{"compound": "BaTi5O11", "space_group": "#14", "method": "DFT (r2SCAN)", "elastic modulus c44 [GPa]": 64.0, "elastic modulus c55 [GPa]": 69.6, "elastic modulus c66 [GPa]": 64.7, "elastic modulus c15 [GPa]": 19.2, "elastic modulus c25 [GPa]": 4.1, "elastic modulus c35 [GPa]": -0.1}
{"compound": "Ag4Zn8Ge", "space_group": "#25", "method": "DFT (r2SCAN)", "avg. Bader vol. (Ag) [Å3]": 18.5, "avg. Bader vol. (Zn) [Å3]": 14.2, "avg. Bader vol. (Ge) [Å3]": 23.5}
{"compound": "MgGeBr4", "space_group": "#166", "method": "r2SCAN+rVV10", "calculated minimum vertical gap between the valence and conduction bands [eV]": 2.88}
{"compound": "EuHAsO4", "space_group": "P2/c", "method": "DFT (r2SCAN)", "ρλ along the worst axis [×10⁻¹⁶ Ω m²]": 377, "transport spin polarization [%]": 47}